Al3Ni (Pm-3m), (111) surface, 13.3 Å film; PBE; surface energy 0.61 J/m2
Ni4Pd(001) surface (C2/m), film 10.6 angstroms in thickness; PBEsol; surface energy 2.77 J/m2